Simulation summary

Crystal, Symmetry, Case, Functional, Theoretical band gap [eV], measured
O9Pb2SnTi3, P4/mmm, -, PBE, 1.36, -
NaCl-type GeSe, -, -, HSE06, 0.37, GeSe (orthorhombic): band gap 1.2 eV (approximate value)
HfTi3N4, C2/m, +2.4% biaxial strain in the (100) plane, WC, 0.00, -
MoO8TaV2, Cmmm, -2.25% uniaxial strain along [100], PBE, 0.00, -